Calculated properties

Task: estimate the r2SCAN+rVV10 result for Hf(NEt2)4 adsorbed on amorphous SiO2 with 4.1 OH per nm² (undissociated, 0.34 molecules/nm²) (remark: one small patch, and a learned potential made the glass; the surface is metastable, as it has a lower form; at best metastable, as a reacted form is lower in r2SCAN+rVV10).
Answer: surface preparation energy (distortion to the adsorption geometry) 0.37 eV, ΔE_def of the adsorbate 0.46 eV, interaction energy of adsorbate and substrate frozen in their adsorbed geometries -2.20 eV and non-local dispersion part of the adsorption energy -0.80 eV

Q: What does r2SCAN+rVV10 give for adsorbed Si2Cl6 on Si(111):CH3 with every surface Si site bearing one CH3 (undissociated, 0.87 molecules/nm²)?
A: The surface preparation energy (distortion to the adsorption geometry) is 0.00 eV, the ΔE_def of the adsorbate is 0.07 eV, the interaction energy of adsorbate and substrate frozen in their adsorbed geometries is -0.47 eV and the non-local dispersion part of the adsorption energy is -0.34 eV.